First-principles data

## Na2GeN2 (space group I4/mmm)
HSEsol results
calculated band gap: 1.4 eV

## YHfNO2 (space group I2_12_12_1)
PBEsol results
volume: 13 Å³/atom

## MnFe3 (space group Pm-3m)
r2SCAN results
remark: doubtful
longitudinal speed of sound in a polycrystal: 7.640 km/s
transverse speed of sound in a polycrystal: 4.243 km/s
elastic Debye temperature: 652.1 K

## InGaSe2I2 (space group Cm), +1.5% equibiaxial strain in (010), other strain components zero
PET-OMat-S+D3(BJ) (machine-learned potential) results
remark: without LO-TO splitting
highest zone-center phonon: 251 cm-1

## Zr2SSe2Te (space group P3m1)
optB86b-vdW results
formation energy: -1.3 eV/atom

## Mo2Ru2CoIrSi6 (space group Fmm2), under +2.4% shear between [010] and [001]
PBEsol results
lowest optical phonon at the zone centre (negative if imaginary): 118.0 cm⁻¹

## ordered Mg0.75Cd0.25O (space group P3m1)
PBEsol+D3 results
calculated smallest direct gap: 1.079 eV

## InAl5As3Sb3 (space group P3m1)
r2SCAN results
lowest optical phonon at the zone centre (negative if imaginary): 34.70 cm⁻¹

## RuPdZn2 (space group P4/mmm)
PBEsol results
lowest optical phonon at the zone centre (negative if imaginary): 79.51 cm⁻¹

## aluminium nitride (space group F-43m)
PET-OMat-S (machine-learned potential) results
mean lattice thermal conductivity at 300 K: 273.2 W/(m K)
mean lattice thermal conductivity at 300 K with a single isotope of each element: 273.7 W/(m K)
experiment: AlN (P63mc): thermal conductivity 170 W/(m K) (packaging material)

## mercuric cyanamide (space group P2_1/c)
rVV10 results
calculated band gap: 1.6 eV

## Ca2AuAg (space group P4/mmm)
r2SCAN results
elastic constant C13: 37.75 GPa
elastic constant C33: 69.35 GPa
elastic constant C44: 22.00 GPa
Poisson's ratio (Hill average): 0.322
longitudinal speed of sound in a polycrystal: 3.353 km/s
transverse speed of sound in a polycrystal: 1.720 km/s

## ordered Ga0.8Al0.2As (space group Imm2)
PBEsol results
volume: 23 Å³/atom

## La2PtCu (space group Amm2)
r2SCAN+rVV10 results
density of states within about 0.2 eV of the Fermi level: 0.900 states/eV per atom
mean Fermi velocity: 3.970 10⁵ m/s

## Sr2SI2 (space group P-3m1)
PET-OMAD-S+D3(BJ) (machine-learned potential) results
formation energy: -2.2 eV/atom

## AuCuHgSiS4 (space group I-4)
LDA results
formation energy: -0.4 eV/atom